DFT results

## reaction Hf(N(CH3)2)4(NH)* → Hf(N(CH3)2)4* + NH* on Hf/N-terminated HfN(100)
RPBE//rev-vdW-DF2 results
remark: the program warned about an electronic state
activation barrier relative to the adsorbed reactant: 1.92 eV

## elementary step CC(O)CHC(C)O* + * → CC(O)CHCO* + C* on Rh(211)
optB88-vdW//rev-vdW-DF2 results
remark: the same calculation in rev-vdW-DF2 missed its lab check; a much lower path may exist
activation barrier relative to the adsorbed reactant: 1.46 eV

## bond-breaking step NH$_3$* → NH$_2$* + H* on bromine-precovered molybdenum (110), 3.6 Br nm⁻², 1.12 nm² of surface per periodic cell
optB88-vdW//rev-vdW-DF2 results
remark: the same calculation in rev-vdW-DF2 missed its lab check on clean surfaces' barriers
activation barrier relative to the adsorbed reactant: 0.78 eV
activation energy of the reverse reaction from the separately adsorbed products: 1.55 eV
change in transition-state energy from the clean surface, with both energies relative to the gas: -0.03 eV

## reaction Cu(dmap)2* → Cu(CH3N(CH3)CH2C(CH3)O)(dmap)* + H* on Al-terminated θ-CuAl2(001) precovered with 1.6 dmap per nm², 1.83 nm² cell, dmap: 1-dimethylamino-2-propoxide
r²SCAN+rVV10//rev-vdW-DF2 results
remark: the same calculation in rev-vdW-DF2 missed its lab check on clean surfaces' barriers; the layer rearranges into a higher form than its reference, and a lower one may exist
activation barrier relative to the adsorbed reactant: 1.21 eV
saddle-point energy with respect to the gaseous reactant: -1.96 eV

## SiCl$_3$CH$_3$* → CH$_3$* + SiCl$_3$* on Ni(111)
rev-vdW-DF2 results
remark: this method missed its lab check; the path may rise further; only an estimate, as no saddle converged; further bonds break past the saddle
activation barrier relative to the adsorbed reactant: 0.31 eV
saddle-point energy with respect to the gaseous reactant: -0.17 eV

## the reaction Al(C2H5)3F* → Al(C2H5)3* + F* on Al-terminated Al3Ta(110)
rev-vdW-DF2 results
remark: this method missed its lab check; only an estimate, as no saddle converged
activation barrier relative to the adsorbed reactant: 0.90 eV

## CH$_2$CCH$_2$(ads) → CH$_2$C(ads) + CH$_2$(ads) on δ-Ni$_2$Si(100) with Ni termination, axes b < a < c
rev-vdW-DF2 results
remark: this method missed its lab check
activation barrier relative to the adsorbed reactant: 1.00 eV
saddle-point energy with respect to the gaseous reactant: -0.76 eV

## bond-breaking step Al(CH$_3$CH(CH$_2$)CH$_3$)F$_2$_ads → Al(CH$_3$CH(CH$_2$)CH$_3$)F_ads + F_ads on the Al/Co-terminated CoAl(110) slab
r²SCAN+rVV10//rev-vdW-DF2 results
remark: the same calculation in rev-vdW-DF2 missed its lab check; the slab's lower magnetic state isn't used; the top lies below the separated reactants or products
activation barrier relative to the adsorbed reactant: 0.53 eV
saddle-point energy with respect to the gaseous reactant: -1.53 eV

## the reaction CH3C(CH2)NCH* → CH3C(CH)NCH* + H* on Si-terminated CoSi2(111)
rev-vdW-DF2 results
remark: this method missed its lab check
activation barrier relative to the adsorbed reactant: 0.38 eV

## surface reaction Ta(NH$_3$)Cl$_2$(a) → Ta(NH$_2$)Cl$_2$(a) + H(a) on the N termination of ε-TaN(10$\bar{1}$1)
r²SCAN+rVV10//rev-vdW-DF2 results
remark: the same calculation in rev-vdW-DF2 missed its lab check
activation barrier relative to the adsorbed reactant: 0.68 eV

## reaction Ru(Cp)* → Ru(cyclo[CCHCHCHCH])* + H* on Ru(10-11)
RPBE//rev-vdW-DF2 results
activation barrier relative to the adsorbed reactant: 1.24 eV

## the reaction CHCHO* → HCO* + CH* on Ir(211)
r²SCAN+rVV10//rev-vdW-DF2 results
remark: the same calculation in rev-vdW-DF2 missed its lab check
activation barrier relative to the adsorbed reactant: 1.02 eV

## surface reaction SiH$_3$SiH$_2$SiH$_2$_ads → SiH$_2$SiH$_2$_ads + SiH$_3$_ads on Mo$_5$Si$_3$(110), Si termination
rev-vdW-DF2 results
remark: this method missed its lab check; a bond is so stretched that an adsorbate may be little more than its pieces
activation barrier relative to the adsorbed reactant: 0.22 eV

## CH$_2$NCH* decomposition to CH$_2$NC* + H* over Mo/N-terminated β-Mo$_2$N(001)
optB88-vdW//rev-vdW-DF2 results
remark: the same calculation in rev-vdW-DF2 missed its lab check; the program warned about an electronic state
activation barrier relative to the adsorbed reactant: 0.63 eV

## the reaction WOI* → WO* + I* on W(110)
optB88-vdW//rev-vdW-DF2 results
remark: the same calculation in rev-vdW-DF2 missed its lab check; the top lies below the separated reactants or products
activation barrier relative to the adsorbed reactant: 0.29 eV

## CHOH(ads) → HCO(ads) + H(ads) on Si-terminated IrSi(011) (axes b < a < c)
optB88-vdW//rev-vdW-DF2 results
remark: the same calculation in rev-vdW-DF2 missed its lab check
activation barrier relative to the adsorbed reactant: 0.76 eV